{"formula": "amorphous indium-zinc oxide (5:1 In:Zn)", "case": "In atom (bonded to 6 O; 2.53 Å from the defect) at interstitial H (charge +1; as a hydroxyl; nearest metals Zn at 2.3 Å, Zn at 2.3 Å, In at 2.5 Å, In at 2.6 Å and In at 2.7 Å)", "xc": "HSE06 on r2SCAN geometries", "remark": "such values missed their lab check, which had only other elements; a learned potential made the glass", "¹¹⁵In nuclear quadrupole coupling constant (C_Q) [MHz]": -288}
{"formula": "amorphous oxide with a metal composition of In:Ga:Zn = 3:2:1", "case": "In atom (bonded to 6 O; 2.39 Å from the defect) at interstitial H (charge -1; as a hydroxyl; nearest metals In at 2.4 Å, Zn at 2.4 Å, In at 2.5 Å, Ga at 2.6 Å and In at 3.1 Å)", "xc": "HSE06 on r2SCAN geometries", "remark": "such values missed their lab check, which had only other elements; a learned potential made the glass; metals trap two of the electrons, and in HSE06 such forms are almost never as stable as charge +1", "¹¹⁵In nuclear quadrupole coupling constant (C_Q) [MHz]": -231}
{"formula": "amorphous In-Ga-Zn oxide (In:Ga:Zn = 2:3:1)", "case": "In atom (bonded to 5 O; to 6 O without the defect; 2.55 Å from the defect) at an O vacancy holding two H (charge +2; as one H on metal and a hydroxyl; the missing O was bonded to 2 In and 1 Ga; nearest metals Ga at 1.8 Å, In at 2.1 Å, In at 2.5 Å, Ga at 2.9 Å and Zn at 3.1 Å)", "xc": "LAK on r2SCAN geometries", "remark": "such values missed their lab check, which had only other elements; a learned potential made the glass", "¹¹⁵In nuclear quadrupole coupling constant (C_Q) [MHz]": 251}
{"formula": "amorphous indium-gallium oxide (3:1 In:Ga)", "case": "In atom (bonded to 5 O at 2.03 to 2.26 Å), defect-free, quenched sample 6", "xc": "r²SCAN", "remark": "such values missed their lab check, which had only other elements; a learned potential made the glass", "¹¹⁵In nuclear quadrupole coupling constant (C_Q) [MHz]": -258, "quadrupole asymmetry parameter η": 0.20}
{"formula": "amorphous indium-gallium oxide (2:1 In:Ga)", "case": "In atom (bonded to 5 O; 3.51 Å from the defect) at two interstitial H from a split H2 (charge 0; as one H on metal and a hydroxyl; the metals nearest to either H are In at 1.8 Å, Ga at 2.6 Å, In at 2.7 Å, In at 2.7 Å and In at 2.8 Å)", "xc": "HSE06 on r2SCAN geometries", "remark": "such values missed their lab check, which had only other elements; a learned potential made the glass", "¹¹⁵In nuclear quadrupole coupling constant (C_Q) [MHz]": 211}
{"formula": "amorphous indium-zinc oxide (2:1 In:Zn)", "case": "In atom (bonded to 5 O; 3.22 Å from the defect) at two interstitial H from a split H2 (charge 0; as one H on metal and a hydroxyl; the metals nearest to either H are Zn at 1.6 Å, Zn at 2.4 Å, In at 2.5 Å, Zn at 2.6 Å and In at 2.7 Å)", "xc": "r²SCAN", "remark": "such values missed their lab check, which had only other elements; a learned potential made the glass", "¹¹⁵In nuclear quadrupole coupling constant (C_Q) [MHz]": 209, "quadrupole asymmetry parameter η": 0.16}